First-principles data

At the r2SCAN level, La2Pd4CuP3 in P-4m2, No. 115 shows a La-site Vzz of 0.22 ×10²¹ V/m², a quadrupole asymmetry parameter for lanthanum of 0.23, a magnitude of CQ(La) of 1.11 MHz, a La NQR frequency ν_NQR (highest line) of 0.236 MHz, a Cu-site Vzz of 3.61 ×10²¹ V/m² and a quadrupole asymmetry parameter for copper of 0.00.